First-principles data

H interstitial near the o-Hf0.5Zr0.5O2(100)/a-Al2O3 interface, 0.1 Å into the amorphous Al2O3 from interface 1, bonded to 1 O at charge +1, bonded to 2 Al at charge -1
functional: HSE
remark: one site in one model; a metastable level; the H stays a proton, with its electrons on the stack's own atoms; its depth differs with its charge; this method missed its lab check
trap energy above the o-Hf0.5Zr0.5O2 valence band maximum, 0/-1 transition: 2.99 eV
(0/-1) transition level below the conduction band minimum of orthorhombic Hf0.5Zr0.5O2: 2.58 eV
(0/-1) charge transition level above the a-Al2O3 VBM: 2.65 eV
E_CBM(a-Al2O3) − ε(0/-1): 2.79 eV

interstitial O near the interface of orthorhombic Hf0.5Zr0.5O2(100) on amorphous SiO2, 1.2 Å into the amorphous SiO2 from interface 1, bonded to 1 O + 1 Si at charge +2, bonded to 1 Hf + 1 Si at charge -2
functional: r²SCAN
remark: one site in one model; not converged with the cell's size; the same calculation in HSE06 missed its lab check
trap energy above the o-Hf0.5Zr0.5O2 valence band maximum, 0/-2 transition: 1.51 eV